Computed values

At the r2SCAN meta-GGA level, As4HfNiPd3TiZr (Pm, no. 6) shows a nearest-neighbour bond length d(Ni–As) of 2.39 Å, a nearest-neighbour bond length d(Pd–As) of 2.47 Å, a nearest-neighbour bond length d(Ti–As) of 2.53 Å, a nearest-neighbour bond length d(Hf–As) of 2.71 Å and a nearest-neighbour bond length d(Zr–As) of 2.74 Å.